{"formula": "cubic Y₆Cu₁₆Al₇", "sg": "Fm-3m, #225", "xc": "r²SCAN", "bulk elastic modulus [GPa]": 103}
{"formula": "Ca3Mg2As2Te2", "sg": "P-3m1", "xc": "r²SCAN+rVV10", "bulk elastic modulus [GPa]": 49}
{"formula": "hexagonal KB₄CN₃", "sg": "P6₃/mmc, #194", "xc": "r²SCAN", "bulk elastic modulus [GPa]": 94}
{"formula": "cubic ordered Ga₁.₅Al₀.₅O₃", "sg": "Ia-3, #206", "xc": "r²SCAN", "bulk elastic modulus [GPa]": 216}
{"formula": "hexagonal Mg₈ZnN₆", "sg": "P6₃/mcm, #193", "xc": "r²SCAN", "bulk elastic modulus [GPa]": 121}
{"formula": "GdPaSn2V8O28", "sg": "P-1", "xc": "r²SCAN", "bulk elastic modulus [GPa]": 17}
{"formula": "cubic Ti₂WRe", "sg": "Fm-3m, #225", "xc": "r²SCAN", "bulk elastic modulus [GPa]": 219}
{"formula": "tetragonal SrIr₂BeB", "sg": "P4/mmm, #123", "xc": "r²SCAN", "bulk elastic modulus [GPa]": 97}